Calculated properties

Compound  System  Theory  Remark  Result
reaction Rh(acac)(cod)* → Rh(CH3C(O)CHC(CH2)O)(cod)* + H* on Rh(211) precovered with 11.2 H per nm²  1.78 nm² cell, acac: acetylacetonate, cod: 1,5-cyclooctadiene  r2SCAN+rVV10//rev-vdW-DF2  the same calculation in rev-vdW-DF2 missed its lab check on clean surfaces' barriers; the slab's lower magnetic state isn't used  activation barrier from the adsorbed reactant 0.60 eV
Ru(CH₃CH(CH₂)CH₃)Cl₃(ad) → RuCl₃(ad) + CH₃CH(CH₂)CH₃(ad) on RuAl(110) (Al/Ru termination)  -  RPBE//rev-vdW-DF2  -  activation barrier from the adsorbed reactant 0.64 eV
reaction MoCp(CO)2(NO)* → MoCp(CO)(NO)* + CO* on Mo(110) precovered with 6.8 O per nm²  lateral cell area: 1.75 nm²  r2SCAN+rVV10//rev-vdW-DF2  the same calculation in rev-vdW-DF2 missed its lab check on clean surfaces' barriers; an adsorbed state may be short-lived; the barrier may be too high, as the path starts above the reactants' lowest state  activation barrier from the adsorbed reactant 0.85 eV
the reaction HCOOH* → HCOO* + H* on Ir(111) precovered with 2.9 CH2CHCH2 per nm²  1.03 nm² cell  optB88-vdW//rev-vdW-DF2  the same calculation in rev-vdW-DF2 missed its lab check on clean surfaces' barriers  activation barrier from the adsorbed reactant 0.13 eV; reverse activation barrier from the separately adsorbed products 0.82 eV; energy of the transition state less that on the clean surface, both relative to the gas -0.17 eV
reaction HCOOH* → HCO* + OH* on Ru(10-15) precovered with 1.2 dmbd per nm²  1.69 nm² cell, dmbd: 2,3-dimethylbutadiene  r2SCAN+rVV10//rev-vdW-DF2  the same calculation in rev-vdW-DF2 missed its lab check on clean surfaces' barriers; an adsorbed state may be short-lived  activation barrier from the adsorbed reactant 0.46 eV
*Al(C₂H₅)₂Cl → *Al(C₂H₅)Cl + *C₂H₅ on the Al-terminated (100) facet of NiAl  -  optB88-vdW//rev-vdW-DF2  the same calculation in rev-vdW-DF2 missed its lab check  activation barrier from the adsorbed reactant 0.20 eV; energy of the transition state relative to the gas-phase reactant -1.94 eV
the reaction Al(acac)(CH3)2* → Al(CH3)2* + acac* on Al/Cu-terminated θ-CuAl2(101)  acac: acetylacetonate  rev-vdW-DF2  this method missed its lab check; the barrier may be far too high, as the path may not begin at the reactant's lowest pose; DFT didn't follow the whole path  activation barrier from the adsorbed reactant 0.75 eV; energy of the transition state relative to the gas-phase reactant -0.42 eV
surface reaction SiCl₃OH* → SiCl₃* + OH* on tetragonal MoSi₂(110) (Mo/Si termination)  -  r2SCAN+rVV10//rev-vdW-DF2  the same calculation in rev-vdW-DF2 missed its lab check  activation barrier from the adsorbed reactant 0.94 eV; energy of the transition state relative to the gas-phase reactant -0.63 eV
reaction Ni(cyclo[CCHCHCHCH])(Cp)* → Ni(Cp)* + cyclo[CCHCHCHCH]* on Al-terminated Ni2Al3(10-11)  -  r2SCAN+rVV10//rev-vdW-DF2  the same calculation in rev-vdW-DF2 missed its lab check; the barrier may be too low, as DFT didn't follow the whole path  activation barrier from the adsorbed reactant 0.41 eV
the reaction Al(N(CH3)2)(Cp)* → Al(Cp)* + N(CH3)2* on Al-terminated D023-ZrAl3(110)  -  RPBE//rev-vdW-DF2  -  activation barrier from the adsorbed reactant 0.62 eV